Calculated properties

We ran r²SCAN on orthorhombic lithium nickel silicide Li2Ni5Si (Pbam) and found that its modulus of rigidity is 67 GPa and its Young modulus is 175 GPa.

When cubic strontium copper oxide SrCu3O4 (Pm-3n) is calculated with r2SCAN+U, the modulus of rigidity is 79 GPa and the Young modulus is 202 GPa.

We ran r²SCAN on orthorhombic chromium oxide CrO2 (Pnma) and found that its modulus of rigidity is 67 GPa and its Young modulus is 172 GPa.

When InGeAs (Imm2) is calculated with r2SCAN+rVV10, the modulus of rigidity is 34 GPa and the Young modulus is 87 GPa.

We ran r2SCAN+rVV10 on Be4Se3S (P-4m2) and found that its modulus of rigidity is 60 GPa and its Young modulus is 146 GPa.

When monoclinic scandium ruthenium silicide Sc2RuSi2 (C2/m) is calculated with r²SCAN, the modulus of rigidity is 76 GPa and the Young modulus is 190 GPa.

We ran r2SCAN+U on triclinic copper vanadium oxide Cu5V2O10 (P-1) and found that its modulus of rigidity is 41 GPa and its Young modulus is 107 GPa.

When orthorhombic scandium palladium silicide Sc5Pd4Si6 (Immm) is calculated with r²SCAN, the modulus of rigidity is 75 GPa and the Young modulus is 189 GPa.

We ran r²SCAN on Cu2CdSnTe3S (Cm) and found that its modulus of rigidity is 22 GPa and its Young modulus is 57 GPa.

We ran r2SCAN+U on tetragonal ZnNiGeO4 (P4122) and found that its modulus of rigidity is 83 GPa and its Young modulus is 218 GPa.

When orthorhombic lanthanum titanium oxide La3Ti4O12 (Amm2) is calculated with r2SCAN+rVV10, the modulus of rigidity is 94 GPa and the Young modulus is 242 GPa.

When rhombohedral Mg7Au2Sn intermetallic (R-3m) is calculated with r²SCAN, the modulus of rigidity is 8 GPa and the Young modulus is 23 GPa.

We ran r²SCAN on TiVTc2 (Fm-3m) and found that its modulus of rigidity is 100 GPa and its Young modulus is 264 GPa.

When tetragonal praseodymium rhodium germanide PrRhGe3 (I4mm) is calculated with r²SCAN, the modulus of rigidity is 49 GPa and the Young modulus is 127 GPa.

We ran r2SCAN+rVV10 on double perovskite Sr2LuBiO6 and found that its modulus of rigidity is 74 GPa and its Young modulus is 188 GPa.

When rhombohedral cesium gold phosphide Cs3Au3P2 (R-3m) is calculated with r2SCAN+rVV10, the modulus of rigidity is 8 GPa and the Young modulus is 22 GPa.

We ran r2SCAN+rVV10 on K5Hg2Te5 (C2/m) and found that its modulus of rigidity is 8 GPa and its Young modulus is 21 GPa.

We ran r²SCAN on trigonal LiNb2Ru3 intermetallic (P-3m1) and found that its modulus of rigidity is 97 GPa and its Young modulus is 254 GPa.

We ran r²SCAN on hexagonal tantalum sulfide Ta3S4 (P63/m) and found that its modulus of rigidity is 57 GPa and its Young modulus is 143 GPa.

When rhombohedral CoPt2Al4 intermetallic (R-3m) is calculated with GGA-PBEsol, the modulus of rigidity is 84 GPa and the Young modulus is 217 GPa.

We ran r²SCAN on trigonal Hf6CO2 (P-31m) and found that its modulus of rigidity is 83 GPa and its Young modulus is 216 GPa.

We ran r²SCAN on monoclinic K2Er2B2SeO10 (P21/c) and found that its modulus of rigidity is 57 GPa and its Young modulus is 149 GPa.

When tetragonal calcium ruthenium silicide CaRu2Si2 (I4/mmm) is calculated with r²SCAN, the modulus of rigidity is 74 GPa and the Young modulus is 186 GPa.

We ran r²SCAN on Cu2MgSiSeS3 (Cm) and found that its modulus of rigidity is 31 GPa and its Young modulus is 81 GPa.